Computed values

| Formula | Space group | System | Theory | Remark | Result |
|---|---|---|---|---|---|
| reaction MoCl4(g) + 2 chd(g) → Mo(s) + 2 C6H6(g) + 4 HCl(g) | - | chd: 1,3-cyclohexadiene | CCSD(T) with measured sublimation enthalpies | - | reaction enthalpy at 298 K -1.08 eV |
| α-quartz SiO2 | P3221 | vacancy of O next to a vacancy of O, charge +1, spin 1/2, about C1 symmetry, nucleus: O with 2 Si at 1.61 to 1.62 Å, 3.41 Å from the atom with the most spin | HSE06 hybrid DFT | this charge is never the stable one | oxygen-17 hyperfine interaction tensor eigenvalue closest to zero -10.2 MHz; ¹⁷O HFC principal value Aii (second largest in magnitude) -10.5 MHz; oxygen-17 hyperfine interaction tensor eigenvalue farthest from zero -14.8 MHz; core-polarization contribution to the ¹⁷O isotropic hyperfine coupling constant 0.72 MHz |
| the gas-phase dissociation ZnMe(iBu) → Zn(iBu) + CH3 | - | - | B2GP-PLYP-D3(BJ)//ωB97X-D3(BJ) | not checked against measurements | bond dissociation energy (BDE) at 0 K 3.02 eV |
| ferroelectric orthorhombic HfO₂ | - | Si_Hf-Hᵢ pair, charge-state-specific ground-state geometry | r2SCAN meta-GGA | not checked against measurements | min eig(Pij), elastic dipole tensor, q = +1, EF − E_VBM = 0 (positive for expansion) -13.6 eV; elastic dipole tensor, middle principal component, q = +1, EF at VBM, positive if the defect expands the lattice -3.9 eV; largest principal elastic dipole component, q = +1, Fermi level referenced to and set at the VBM (positive sign for lattice dilation) 10.3 eV |
| gas-phase reaction e + GaHF₂ → GaF₂ + H⁺ + 2e | - | - | B2GP-PLYP-D3(BJ)//ωB97X-D3(BJ) | not checked against measurements | thermochemical threshold Eth(0 K) 16.91 eV |
| wurtzite BeO with Mg on 8.33% of the cation sites | - | stress-free, one quasi-random Be44Mg4O48 cell | r2SCAN meta-GGA | not checked against measurements | kt² 1.5 % |
| short-circuited Ag(111)/Hf₀.₅Zr₀.₅O₂(001)/Ag(111) capacitor with a polar Pca2_1 film | - | film thickness 8 cation planes, chemically ordered alloy, face-centered cubic silver strained in-plane to match the film, atomically sharp interfaces, single-domain state, P measured from cubic fluorite | r²SCAN+rVV10 | not checked against measurements | out-of-plane polarization ratio P_mid-film/P_bulk 110 % |
| wurtzite AlN doped with 41.7% Sc on the cation sites | - | (0001) thin film, -3% epitaxial strain, one Al₂₈Sc₂₀N₄₈ SQS supercell, lowest unconstrained path found for ferroelectric switching of 48 f.u. | r²SCAN+rVV10 | - | cell volume per cation at the saddle point 23.73 Å^3; transition-state c/a ratio 1.659; calculated band gap (at the transition state) 3.58 eV |
| InGaZnO₄ in a low-density amorphous state at 5.24 g/cm³ | - | O atom (bonded to 2 In and 2 Zn; 3.19 Å from the defect) at interstitial H (charge +1; as a hydroxyl; nearest metals In at 2.6 Å, Zn at 2.6 Å, Ga at 2.7 Å, In at 2.8 Å and Zn at 2.8 Å) | r2SCAN meta-GGA | such values missed their lab check; a learned potential made the glass | ¹⁷O QCC (C_Q) 2.39 MHz; η (EFG) 0.42 |
| interstitial H near the interfaces of HfO₂ over SiO₂ on Si(001) | - | d = 6.5 Å into Si from interface 1, upper SiO₂/Si(001) face, 2-fold Si coordination for q = +1, 1-fold for q = -1 | TASK | one site in one model; its depth differs with its charge; the same calculation in HSE06 missed its lab check | effective correlation energy U (negative for negative-U behavior), charge state 0 -0.09 eV |
| face-centered cubic Ir | - | Sb_Ir defect | RPBE | the same calculation in PBEsol missed its lab check | defect relaxation volume 5.5 Å^3; biaxial strain coefficient of the formation energy, (111) plane, tensile strain positive -170 meV/%; strain derivative of the defect formation energy under uniaxial tension along [100] -51 meV/% |
| wurtzite AlN | P6₃mc | C_N defect, q = +1, S = 1, approximate C1 symmetry | HSE06 hybrid DFT | such values missed their lab check; not corrected for spin contamination; values under 150 MHz may be the supercell's | spin-spin contribution to the zero-field splitting D 15548 MHz; absolute value of the rhombic ZFS parameter E (spin-spin part) 76 MHz |
| amorphous mixed oxide of indium, gallium and zinc in the atomic proportions 1:1:4 | - | O atom (neighbours Zn at 1.91 Å (which has 3 O), Zn at 1.96 Å (4 O), Zn at 1.98 Å (4 O), Zn at 2.02 Å (4 O); 2.9 Å from the defect) at an O vacancy (charge +2; the missing O was bonded to 1 In, 1 Ga and 1 Zn; nearest metals In at 2.2 Å, Zn at 2.3 Å, Ga at 2.8 Å, Zn at 3.1 Å and Zn at 3.4 Å) | LAK ΔSCF on r²SCAN geometries | not checked against measurements; a learned potential made the glass; without the cell's charged background, about 0.2 eV higher per unit of positive charge | O 1s core-level binding energy shift relative to the O average in the defect-free film 0.88 eV |
| hydroxyl-terminated α-Al₂O₃(0001) (15.3 μ-OH/nm²) | - | band of the bend of OH bonded to two Al (the highest in wavenumber of 3 such; 5 modes per cell) at the reacting site before the step O-H* + MoF6 → O-MoF5* + HF, slab model with a cell area of 1.4 nm² | DFT (PBEsol) | such values missed their lab check in r2SCAN+rVV10 | mean harmonic wavenumber weighted by IR intensity 925 cm-1 |
| inward O diffusion at Pt(111) | - | O coverage 2.1 × 10¹⁴ cm⁻², on-surface → subsurface (to 2.15 Å depth), lowest-energy site for each | BEEF-vdW + harmonic transition-state theory on rescaled rev-vdW-DF2 geometries and vibrations | - | log₁₀ k (T = 200 °C, k in s⁻¹) -20.2; log₁₀ k (T = 300 °C, k in s⁻¹) -14.4; log₁₀ k (T = 400 °C, k in s⁻¹) -10.3 |
| gaseous GeHFCl2⁻ | - | doublet, anion of: dichlorofluorogermane | ωB97X-D3(BJ) | - | Hirshfeld spin population ρ_spin(F) 0.03; per-atom Cl Hirshfeld spin population 0.19 |
| O vacancy holding two H in amorphous Ga-Zn oxide (Ga:Zn = 5:1) | - | sample size 8 (sites that can act as electron traps), Fermi level at EC | HSE06 hybrid DFT | a learned potential made the glass; not checked against measurements | fraction of sites for which q = 0 is the stable charge state 88 %; fraction of sites for which q = +2 is the stable charge state 12 % |
| reaction CHF₂CF₂CHF₂(g) → CHF₂CF₂CHF(g) + F(g) | - | parent molecule: 1,1,2,2,3,3-hexafluoropropane | r²SCAN-D4//ωB97X-D3(BJ) | not checked against measurements | bond dissociation energy (BDE) at 0 K 4.83 eV |
| organosilicate glass (SiCOH) with two methyl groups to three Si (modelled as Si27C18O45H54) | - | reaction Si-CH3 + HCl → Si-Cl + CH4 of one molecule with one Si-CH3 bond, at one 1.83 Å bond picked for a low transition state, with the attacked Si bonded to 3 O and 1 C, and the leaving C to 3 H and 1 Si at angles of 111°, 111° and 111° to the bond, in the product | r²SCAN+rVV10 | the glass is a bond-switching model | partial charge of the attacked silicon from Bader analysis 3.20 e; atoms-in-molecules (AIM) net charge of the molecule's chlorine -0.76 e |
| bare ruthenium (0001) substrate | - | band of the antisymmetric deformation of CH3 bonded to Si (mixed with the antisymmetric deformation of CH3 bonded to Ru and Si; 2 modes per cell) at the reacting site before the step Cl* + SiMe3* → SiMe3Cl (earlier: SiMe3Cl dissociates at its bond to Cl), slab model with a cell area of 1.0 nm² | r²SCAN+rVV10 | such values missed their lab check in r2SCAN+rVV10 | mean harmonic wavenumber weighted by IR intensity 1435 cm-1; harmonic band position after H → D exchange 1039 cm-1 |
| adsorbate-free W(110) surface | - | ordered monolayer of the carboxylic acid C7H6O2 (R-COOH → RCOO* + ½ H2, R = phenyl), packing density 3.54 molecules/nm², 1 per supercell | rev-vdW-DF2 | a carboxylate has bent over, and binds through its carbon too | number of adsorbate–surface bonds averaged over the molecules 6 per molecule; average O(molecule)–W(surface) bond distance 2.14 Å; average C(molecule)–W(surface) bond distance 2.44 Å |
| the aqueous oxidation of the Si-Ge bond of Si(GeH3)(OH)2-GeH3 (a cluster model of SiGe) by H2O2 with F⁻ | - | 3 further explicit waters, etchant at 1 mol/L, its parts already together, multistep oxidation | ωB97M-V/C-PCM//B3LYP-D4 | this method missed its lab check; the vibrations don't confirm a saddle | Gibbs energy of the Si–Ge cleavage transition state (TS2) at 25 °C measured from the reactants at infinite separation 13.9 kJ/mol |
| N_O in amorphous In-Ga oxide (In:Ga = 1:5) | - | O site, pre-defect bonds to Ga of 1.84/1.84/1.92 Å, EF = EC, vs. ½N₂ and ½O₂ | HISS | a learned potential made the glass; not checked against measurements, and a related check on crystals missed; a single hole may be bound too weakly; one site in one model | formation energy in charge state 0 4.39 eV |
| bare Co(0001) slab | - | surface Co atom (bonded to 9 Co, and to S of the adsorbate; 0.1 Å above the adsorbate-free surface's top heavy atom; one of 2 alike) beside the adsorbed product of the step EtSH → SEt* + H* (EtSH dissociates at a bond to H), 1.19 nm⁻² coverage | r²SCAN+rVV10 | the product may have lower forms | shortest Co–Co bond 2.40 Å; largest bonded Co–Co distance 2.62 Å; surface–adsorbate Co–S bond length 2.22 Å |